- Hf₂Sn₂SeS [#99]: PBEsol G_Hill 40.28 GPa, aggregate Young's modulus Y (VRH) 107.9 GPa, C11 177.8 GPa, C12 89.30 GPa, C13 56.67 GPa, C33 245.5 GPa
- Ir-Rh compound IrRh₇ [#225]: r2SCAN length of lattice vector a 7.611 Å, volumetric mass density 13.75 g cm⁻³, average nearest-neighbor distance ⟨d_NN⟩ 2.691 Å